We ran HSE06 on barium strontium calcium antimonide (BaSr$_3$Ca$_4$Sb$_4$) [Amm2] and found that its energy relative to the composition-weighted average of SrCaSb and BaCaSb in their I4/mmm forms is 4.186 meV/atom.